First-principles data

Co2CaP2 [P3221] by r²SCAN (remark: doubtful: the k-points may have missed a band edge, or a crossing of bands) -> calculated largest energy gap near the Fermi level 0.244 eV, calculated energy gap between occupied and unoccupied states 0.244 eV
SiSe2 (silicon diselenide) [C2/m], tellurium replacing selenium, substitution level 1/24 by PBEsol+D3 -> calculated largest energy gap near the Fermi level 1.784 eV, calculated energy gap between occupied and unoccupied states 1.784 eV [lab value: undoped SiSe2 (phase not stated): band gap = 2.4 eV]
YLiB4H16 [P-42m], neutral interstitial hydrogen, calculated in a cell of 44 atoms by r²SCAN+SOC -> calculated largest energy gap near the Fermi level 2.878 eV, calculated energy gap between occupied and unoccupied states 2.878 eV
Ag2ZnSnS4 (silver zinc tin sulfide) [I-42m], selenium replacing silver, substitution level 1/10 by HSE06 (remark: doubtful: the cell isn't fully relaxed) -> calculated largest energy gap near the Fermi level 0.614 eV, calculated energy gap between occupied and unoccupied states 0.440 eV, net spin magnetisation per cell 1 μB, largest single-site spin moment (m_max) 0.182 μB
Al6P4AsSb [Pm], neutral interstitial arsenic, calculated in a cell of 48 atoms by HSE06 (remark: doubtful: a hybrid seldom loses a moment, so this one has probably kept a false state from its start) -> calculated largest energy gap near the Fermi level 1.130 eV, calculated energy gap between occupied and unoccupied states 0.000 eV, net spin magnetisation per cell 0.000 μB, largest single-site spin moment (m_max) 0.000 μB
Ag2HfCl6, Zn substituting for Ag in a sheet, 1 in 8 by HSE06 -> calculated largest energy gap near the Fermi level 3.229 eV, net spin magnetisation per cell 1 μB, largest single-site spin moment (m_max) 0.174 μB
hexagonal rubidium hexafluorogermanate [P63mc], radium replacing rubidium (site 1 of 2), substitution level 1/8 by DD-r²SCANH -> calculated largest energy gap near the Fermi level 5.586 eV, calculated energy gap between occupied and unoccupied states 4.738 eV, net spin magnetisation per cell 1 μB, largest single-site spin moment (m_max) 0.307 μB
SnHfMg4O8 [F-43m], neutral hydrogen at an interstitial site, calculated in a cell of 28 atoms by HSE06 -> calculated largest energy gap near the Fermi level 3.663 eV, calculated energy gap between occupied and unoccupied states 0.000 eV